| Crystal | Symmetry | System | measured | Theory | Remark | Result |
|---|---|---|---|---|---|---|
| CoNiCl6 | #160 | - | - | r2SCAN+rVV10 | - | DOS spin polarization near E_F 62.63 %; max. atomic spin moment m_s 1.048 μB |
| C34H42N6NiS4 | #2 | external pressure of 0.5 GPa | - | rVV10 | doubtful: the cell isn't fully relaxed | wavenumber of the lowest-lying optical phonon at the Brillouin zone centre (negative if imaginary) 37.62 cm-1 |
| V4AuAlGe2 | #187 | - | - | PBEsol | - | density of states within about 0.2 eV of the Fermi energy 1.032 states/eV per atom |
| MnFe3Co2Pt4 | #25 | - | - | optB86b-vdW | doubtful: it includes the strain energy of another functional's geometry | formation energy per atom -0.06 eV/atom |
| Cd3Zn4S3Se4 | #160 | - | - | r2SCAN | - | calculated energy gap 0.00 eV |
| La2Mn2CSi2 | #12 | - | - | PBEsol+DMFT | - | largest screened d-shell local moment in the paramagnetic phase 0.507 μB; highest instantaneous on-site magnetic moment of the d electrons 1.994 μB; ratio of the quasiparticle effective mass to the band mass 1.377 |
| Y2Pd3ZnSi4 | #115 | -1% biaxial strain parallel to (001) | - | PBEsol | - | calculated energy gap 0.00 eV |
| La3RhS2 | #139 | - | - | PBEsol | - | bulk modulus B_0 80 GPa |
| TaCu4Al5 | P4/mmm | - | - | PET-OMat-S (machine-learned potential) | doubtful: it relaxed to a cell whose proportions differ from the given one's by over 8% | bulk modulus B_0 124 GPa |
| Sr3Ag2Zn2Sb4 | P-3m1 | +6.75% shear strain between [1-100] and [0001] | - | r2SCAN | - | density of states within about 0.4 eV of the Fermi energy 0.067 states/eV per atom; strain-induced change in total energy 7.448 meV per atom; shear stress 1.287 GPa |
| Au7Cu2 | #12 | - | - | HSE06 | - | cell volume per atom 16.4 Å³ per atom |
| CrN | #139 | -2% biaxial strain parallel to (110) | unstrained CrN (phase not stated): ordered moment 2.36 μB (for Cr, 4.2 K, low-temperature distorted phase, neutron diffraction) | r2SCAN | - | density of states within about 0.4 eV of the Fermi energy 0.173 states/eV per atom; max. atomic spin moment m_s 2.605 μB; strain-induced change in total energy 17.68 meV per atom; average in-plane stress (tensile positive) -16.12 GPa |